Computed values

| compound | space group | system | theory | remark | result |
|---|---|---|---|---|---|
| Ni$_{7}$Mn$_{2}$Ho$_{3}$ | R$\bar{3}$m | double counting: fixed, bands: r2scan, kelvin: 600 | r²SCAN+DMFT at 600 K with a fixed double counting, paramagnetic, with an assumed rate for phonons | - | electrical resistivity at 600 K from dynamical mean-field theory 139 μΩ-cm; thermopower at 600 K from DMFT 7 μV K⁻¹ |
| Co$_{3}$Fe$_{10}$Si$_{11}$ | P3 | double counting: fixed, bands: r2scan, kelvin: 600 | r²SCAN+DMFT at 600 K with a fixed double counting, paramagnetic, with an assumed rate for phonons | - | electrical resistivity at 600 K from dynamical mean-field theory 310 μΩ-cm; thermopower S (DMFT, PM phase, 600 K) 5 μV K⁻¹ |
| Mg2Fe3GeSi2N8 | P1 | - | r²SCAN+DMFT at 600 K with a fixed double counting, paramagnetic, with an assumed rate for phonons | - | electrical resistivity at 600 K from dynamical mean-field theory 2452 μΩ-cm; thermopower S (DMFT, PM phase, 600 K) -20 μV K⁻¹ |
| kagome Sn$_{2}$Fe$_{3}$ | - | - | r²SCAN+DMFT at 600 K with a fixed double counting, paramagnetic, with an assumed rate for phonons | - | electrical resistivity at 600 K from dynamical mean-field theory 191 μΩ-cm |
| Fe$_{7}$Mn$_{6}$ | R$\bar{3}$m | - | r²SCAN+DMFT at 600 K with a fixed double counting, paramagnetic, with an assumed rate for phonons | - | electrical resistivity at 600 K from dynamical mean-field theory 112 μΩ-cm; thermopower at 600 K from DMFT -6 μV K⁻¹ |
| Zn$_{3}$Co | P6$_{3}$/mmc | double counting: fixed, bands: r2scan, kelvin: 600 | r²SCAN+DMFT at 600 K with a fixed double counting, paramagnetic, with an assumed rate for phonons | with mostly assumed scattering | electrical resistivity at 600 K from dynamical mean-field theory 26 μΩ-cm; thermopower at 600 K from DMFT -49 μV K⁻¹ |
| FeMn$_{8}$Ge$_{7}$N$_{16}$ | I$\bar{4}$ | double counting: fixed, bands: r2scan, kelvin: 600 | r²SCAN+DMFT at 600 K with a fixed double counting, paramagnetic, with an assumed rate for phonons | - | electrical resistivity at 600 K from dynamical mean-field theory 7507 μΩ-cm; thermopower S (DMFT, PM phase, 600 K) 7 μV K⁻¹ |
| Ruddlesden–Popper Sr3V2O7 | I4/mmm | double counting: following, bands: r2scan, kelvin: 600 | r²SCAN+DMFT at 600 K, paramagnetic, with an assumed rate for phonons | with mostly assumed scattering | electrical resistivity at 600 K from dynamical mean-field theory 150 μΩ-cm |
| Ru$_{2}$BaO$_{8}$ | C2/m | - | r²SCAN+DMFT at 600 K, paramagnetic, with an assumed rate for phonons | - | electrical resistivity at 600 K from dynamical mean-field theory 615 μΩ-cm; thermopower at 600 K from DMFT -37 μV K⁻¹ |
| Fe$_{4}$V$_{2}$GeSi | Pmmm | - | r²SCAN+DMFT at 600 K with a fixed double counting, paramagnetic, with an assumed rate for phonons | - | electrical resistivity at 600 K from dynamical mean-field theory 81 μΩ-cm |
| Zn$_{3}$Fe | Pm$\bar{3}$m | double counting: fixed, bands: r2scan, kelvin: 600 | r²SCAN+DMFT at 600 K with a fixed double counting, paramagnetic, with an assumed rate for phonons | - | electrical resistivity at 600 K from dynamical mean-field theory 96 μΩ-cm |
| hexagonal Mn$_{3}$Ge | P6$_{3}$/mmc | double counting: fixed, bands: r2scan, kelvin: 600 | r²SCAN+DMFT at 600 K with a fixed double counting, paramagnetic, with an assumed rate for phonons | - | electrical resistivity at 600 K from dynamical mean-field theory 175 μΩ-cm; thermopower S (DMFT, PM phase, 600 K) 4 μV K⁻¹ |
| Ga$_{6}$Ir$_{4}$MnGe$_{2}$ | I4$_{1}$22 | double counting: fixed, bands: r2scan, kelvin: 600 | r²SCAN+DMFT at 600 K with a fixed double counting, paramagnetic, with an assumed rate for phonons | - | electrical resistivity at 600 K from dynamical mean-field theory 348 μΩ-cm |
| SnPd$_{5}$Mn$_{2}$ | Pbam | - | r²SCAN+DMFT at 600 K with a fixed double counting, paramagnetic, with an assumed rate for phonons | - | electrical resistivity at 600 K from dynamical mean-field theory 141 μΩ-cm; thermopower S (DMFT, PM phase, 600 K) 25 μV K⁻¹ |
| vanadium dioxide(M1) | - | - | r²SCAN+DMFT at 600 K, paramagnetic, with an assumed rate for phonons | - | electrical resistivity at 600 K from dynamical mean-field theory 168 μΩ-cm |
| Ni$_{7}$LiO$_{8}$ | P$\bar{1}$ | double counting: following, bands: r2scan, kelvin: 600 | r²SCAN+DMFT at 600 K, paramagnetic, with an assumed rate for phonons | - | electrical resistivity at 600 K from dynamical mean-field theory 393 μΩ-cm; thermopower at 600 K from DMFT 63 μV K⁻¹ |